Simulation summary

We ran HSE06 on Al1 Ga1 Li2 Pt2 Ti2 [P-4m2, no. 115] and found that its theoretical least direct gap is 1.91 eV, its theoretical band gap with spin-orbit coupling is 1.64 eV and its theoretical least direct gap with spin-orbit coupling is 1.83 eV.
When Dy4Si2O7S3 [I41/amd] is calculated with HSE06 (remark: 4f levels left out), the theoretical least direct gap is 3.61 eV.
We ran HSE06 on Bi3 K3 S8 Zr1 [R-3m, no. 166] and found that its theoretical least direct gap is 2.83 eV, its theoretical band gap with spin-orbit coupling is 1.92 eV and its theoretical least direct gap with spin-orbit coupling is 2.27 eV.
We ran HSE06 on Cl2 Mn1 O6 Sb4 [P212121, no. 19] and found that its theoretical least direct gap is 3.67 eV and its theoretical band gap with spin-orbit coupling is 3.63 eV.
When Am1 Cr2 La3 O12 V2 [P2, no. 3] is calculated with HSE06, the theoretical least direct gap is 1.99 eV.
When Li2C2N8·2H2O [P-1] is calculated with HSE06, the theoretical least direct gap is 5.77 eV and the theoretical band gap with spin-orbit coupling is 5.55 eV.
When Br2 Cl4 Cs2 Np1 [I4/mmm, no. 139] is calculated with HSE06, the theoretical least direct gap is 3.44 eV.
We ran HSE06 on Cr2 F11 Rb1 Sr2 [I4/mmm, no. 139] and found that its theoretical least direct gap is 6.02 eV.